MgCuO2 (P4/mmm); PBE+D3(BJ); formation energy -1.42 eV atom⁻¹
Sn2Si3C2Ge3 (R3m); SevenNet-l3i5 (machine-learned potential) (remark: doubtful: it relaxed to a cell whose proportions differ from the given one's by over 8%); formation energy 0.42 eV atom⁻¹
MoP (P6_3/mmc); r2SCAN meta-GGA (remark: doubtful); formation energy -0.68 eV atom⁻¹
NiAl (P-6m2); DFT (PBEsol); formation energy -0.48 eV atom⁻¹; vs experiment: NiAl (B2, Pm-3m): formation enthalpy = -120 kJ/mol, or -0.61 eV/atom
In2GaB2P5 (R3m); r2SCAN meta-GGA; formation energy -0.04 eV atom⁻¹
TaPtSe2Te2 (P2/m); r2SCAN+rVV10 (remark: doubtful: it includes the strain energy of another functional's geometry); formation energy -0.41 eV atom⁻¹
MoTaSe4 (P-6m2); rev-vdW-DF2 (remark: doubtful: it includes the strain energy of another functional's geometry); formation energy -0.72 eV atom⁻¹
Ca4CSeI2 (C2/m); MACE-MPA-0 (machine-learned potential); formation energy -1.16 eV atom⁻¹
HfGe2SiO8 (Pmmm); SevenNet-l3i5 (machine-learned potential); formation energy -2.24 eV atom⁻¹
Cd2Mg6S7Se (Cm); PET-OMAD-S (machine-learned potential); formation energy -1.20 eV atom⁻¹
InGa2SbAs2 (P3m1); PET-OMAD-S (machine-learned potential); formation energy -0.19 eV atom⁻¹
HgMnS2 (Cm); DFT (PBE); formation energy -0.35 eV atom⁻¹
KLaHf2O6 (I-42m); DFT (PBEsol); formation energy -3.29 eV atom⁻¹
AuGaAl (F-43m); optB86b-vdW; formation energy -0.32 eV atom⁻¹
Ti6AlSiC4 (P-6m2); optB88-vdW; formation energy -0.91 eV atom⁻¹
TaTi2Al6 (C222); SCAN; formation energy -0.12 eV atom⁻¹